DFT results

Q: What does r2SCAN+U give for monoclinic HgV₂O₆ (space group C2/m)?
A: The bulk modulus B0 is 33 GPa.

Q: What does r2SCAN+rVV10 give for monoclinic LiGeO₂F (space group C2/m)?
A: The bulk modulus B0 is 119 GPa.

Q: What does DFT-r2SCAN give for rhombohedral Zr₂Co₃Sn₂ (space group R3m)?
A: The bulk modulus B0 is 134 GPa.

Task: estimate the DFT-r2SCAN result for rhombohedral Mn₂InN (space group R3̄m).
Answer: bulk modulus B0 84 GPa